DFT results

w-ZnO:Mg with Mg at 25% of cation sites, filling adjacent (0001) cation layers successively, monodomain state, Zn$_{36}$Mg$_{12}$O$_{48}$ cell at its equilibrium lattice parameters by PBEsol (remark: the same calculation in r2SCAN+rVV10 missed its lab check) => piezoelectric constant d33 13.6 pm/V, piezoelectric constant d31 -6.3 pm/V, piezoelectric constant d15 -12.3 pm/V, piezoelectric constant d33,f of a clamped film (along c) 6.96 pm/V
reaction of adsorbed NH with adsorbed O to give adsorbed OH and adsorbed N on the Al-terminated (110) surface of Al$_{3}$Ti by r2SCAN+rVV10//rev-vdW-DF2 (remark: not checked against measurements) => reaction energy (each species adsorbed separately) 1.20 eV
bare TiN(100), reaction HfCp(OMe)3 → C8H13HfO3* + H* (by C-H scission, with the H going to the surface's N; HfCp(OMe)3 = (cyclopentadienyl)trimethoxohafnium), 1.16 nm² cell, gas at 10 Pa by transition-state theory on rev-vdW-DF2//r2SCAN+rVV10 (remark: this method missed its lab check on sticking probabilities; crowded by its periodic images) => log10 of the rate constant of the reaction from the adsorbed state in s⁻¹ (250 °C) 2.1
the gas-phase ion-pair formation e⁻ + GaH(OH) → GaH⁺ + OH⁻ + e⁻ by r2SCAN-D4//ωB97X-D3(BJ) (remark: not checked against measurements) => thermochemical threshold energy at 0 K 9.82 eV
the (11-25) twin boundary in WC-type WC by r2SCAN (remark: not checked against measurements) => grain boundary energy 3.924 J/m², excess volume per area 0.22 Å
amorphous In-Ga-Zn oxide (In:Ga:Zn = 1:1:4), O atom (bonded to 1 In, 1 Ga and 1 Zn; 3.58 Å from the defect) at an O vacancy (charge +2; the missing O was bonded to 1 In, 1 Ga and 1 Zn; nearest metals Ga at 1.9 Å, In at 2.1 Å, Zn at 2.3 Å, Zn at 3.2 Å and Zn at 3.3 Å) by r2SCAN (remark: not checked against measurements; a learned potential made the glass; includes a lasting rearrangement of the glass; without the cell's charged background, about 0.2 eV higher per unit of positive charge; with the core hole its sign may differ) => initial-state O 1s binding-energy shift (relative to its element's mean in the defect-free film) -0.09 eV, initial-state O 1s binding-energy shift (relative to the same atom without the defect) -0.14 eV
amorphous In-Ga-Zn oxide (In:Ga:Zn = 3:1:1), O atom (bonded to 3 In and 1 Ga at 1.88 to 2.38 Å), defect-free, quenched sample 4 by HSE06 on r2SCAN geometries (remark: such values missed their lab check; a learned potential made the glass) => quadrupole coupling C_Q of ¹⁷O -3.46 MHz
beta-Ga2O3 (C2/m), interstitial C, charge +4, Cs symmetry, local vibrational mode: the highest of 4 found about its light atoms, mainly a stretch of O-C by r2SCAN (remark: its lab check passed, but had no case like this; further local modes may be missing) => isotope shift of the harmonic wavenumber (¹³C in place of ¹²C at the defect's C) -41.2 cm-1, isotope shift of the harmonic wavenumber (¹⁸O in place of ¹⁶O at an O 1.29 Å from the defect's C) -13.6 cm-1
silicon–arsenic neutral-atom pair in isolation, unrestricted formalism, lowest electronic state obtained by scalar-relativistic r2SCAN => expectation value of S² (1.8 Å apart) 0.76, expectation value of S² (2 Å apart) 0.76
reaction Al(CH3CH(CH2)CH3)Cl* → Al(CH3CH(CH2)CH3)* + Cl* on Al3Sc(111) by non-spin-polarized r2SCAN+rVV10//rev-vdW-DF2 in VASP (remark: the same calculation in rev-vdW-DF2 missed its lab check; these minima needn't be the lowest) => forward barrier from the local minimum just before the transition state 0.171 eV, reverse barrier from the local minimum just after the transition state 0.028 eV
monoclinic HfO2 (P21/c), W on Hf's site, charge +1, spin 1/2, about C1 symmetry, nucleus: Hf with 7 O at 2.03 to 2.23 Å, 3.92 Å from the atom with the most spin by PBEsol on HSE06 geometries => net spin on the atom (in its Voronoi cell) 0.008 electrons
GaN (wurtzite), La content 8.33% of cation sites, (0001) film, biaxial strain ε = +1%, one quasi-random cation arrangement in a Ga$_{44}$La$_{4}$N$_{48}$ cell by PBEsol (remark: not checked against measurements) => electromechanical coupling kt² 3.0 %
HfN (Fm-3m), Mn migration by the interstitial mechanism by PBEsol on r2SCAN geometries => magnetic moment of Mn (at the transition state) 0.51 μB
AlMe2Cl adsorbed on chlorinated α-Al2O3(0001), with 5.1 terminal Cl and 5.1 bridging OH per nm², intact molecule, surface coverage 0.73 nm^-2 by ωB97M-V//r2SCAN+rVV10 (remark: not checked against measurements) => adsorption energy (against half a free [AlMe2Cl]2 molecule) -0.16 eV
Cu(100), with half a layer of Cl in fourfold hollows (c(2×2)), reaction Cl* + H2 → H* + HCl, in-plane cell area 1.01 nm² by rev-vdW-DF2//r2SCAN+rVV10 (remark: r2SCAN+rVV10 missed its lab check on barriers) => activation barrier (from the adsorbed state) 1.36 eV, transition-state energy (relative to the separated reactants) 1.31 eV
transition state for the gas-phase addition reaction WOF$_{4}$ + NH$_{3}$ → W(NH$_{2}$)(OH)F$_{4}$, singlet-state reaction by ωB97X-V => magnitude of the imaginary frequency 972 cm-1, total Hirshfeld charge on the first reactant's atoms -0.06 e
Si$_{2}$N$_{2}$O (Cmc2$_{1}$), silicon–oxygen divacancy, charge -3, spin 1/2, about C1 symmetry, nucleus: N with 3 Si at 1.72 to 1.76 Å, 1.76 Å from the atom with the most spin by HSE06 => isotropic ¹⁴N hyperfine coupling a 30.7 MHz, axial ¹⁴N hyperfine coupling b (A∥ = a + 2b) 4.45 MHz, quadrupole coupling eQVzz/h of ¹⁴N -2.09 MHz, field-gradient asymmetry η 0.15, net spin on the atom (in its Voronoi cell) 0.089 electrons, net s spin on the atom (in its PAW sphere) 0.011 electrons
interstitial molecular O$_{2}$ in low-density amorphous InGaZnO$_{4}$ (ρ = 5.24 g/cm³), site next to a void, relaxing at q = 0 to triplet O$_{2}$ with no O–metal bonds by HSE06 (relaxed in HSE06) (remark: a learned potential made the glass; not checked against measurements, and a related check on crystals missed; one site in one model; includes a lasting rearrangement of the glass) => transition level below conduction band (0/-2) 0.21 eV
Sc$_{2}$RuIn intermetallic (P4/mmm), r²SCAN geometry by HSE06 => product ρλ of resistivity and mean free path (constant mean free path, along a) 25.6 ×10⁻¹⁶ Ω m², product ρλ of resistivity and mean free path (constant mean free path, along c) 13.0 ×10⁻¹⁶ Ω m², product ρλ of resistivity and mean free path (constant mean free path, from the conductivity's mean over directions) 19.3 ×10⁻¹⁶ Ω m²
wurtzite ZnO with Mg on 16.7% of the cation sites, (0001) film at +2% biaxial strain, one quasi-random Zn40Mg8O48 cell, uniform polarization reversal through the layered hexagonal structure by PBEsol (remark: not checked against measurements) => switching barrier 130.3 meV per formula unit, energy of the reversed state relative to the start, with the dopants left in place -0.1 meV per formula unit
gas-phase DEA reaction VCl$_{2}$ + e⁻ → VCl + Cl⁻ by r2SCAN-D4//ωB97X-D3(BJ) (remark: not checked against measurements) => thermochemical threshold energy at 0 K 1.18 eV
HCl-covered Si(111):H (one H atop each top-layer Si atom, 1.7 adsorbed HCl per nm²), removal of one surface atom as SiCl2(g), 1.15 nm² slab cell by RPBE//r2SCAN+rVV10 (remark: not checked against measurements; a rebuilt layer, which a real surface needn't reach; an upper bound) => removal energy (at the easiest site found, with any ligands taken from the surface) 3.69 eV
LaPt intermetallic (Cmcm) by r2SCAN (remark: not checked against measurements) => share of the Fermi surface area (open sheets) 98 %, share of the Fermi surface area (closed electron pockets) 2 %
amorphous Si$_{3}$N$_{4}$ with NH$_{2}$ and NH surface densities of 4.3 and 4.3 nm⁻², etch step (*N)3SiF + HF(g) → (*N)2SiF2 + *NH (HF breaking the Si-N back bond), 1.16 nm² slab cell, reaction at the Si with starting bonds of 1.60 Å to F and 1.73, 1.76 and 1.78 Å to N, of which the 1.78 Å one is cleaved by transition-state theory on r2SCAN+rVV10 (remark: this method missed its lab check on barriers; its edge-sharing tetrahedra may be unusually reactive; one patch of a glass that a learned potential made; one site of one small amorphous model; the surface is metastable, as it has a lower form) => log10 of the rate of crossing the barrier in s⁻¹ (from the gas at 1 Torr, per free site, 250 °C) -1.1, log10 of the rate of crossing the barrier in s⁻¹ (from the gas at 1 Torr, per free site, 600 °C) 0.3, log10 of the rate constant of crossing the barrier in s⁻¹ (from the adsorbed state, 25 °C) -6.7, log10 of the rate constant of crossing the barrier in s⁻¹ (from the adsorbed state, 250 °C) 1.4, log10 of the rate constant of crossing the barrier in s⁻¹ (from the adsorbed state, 600 °C) 5.7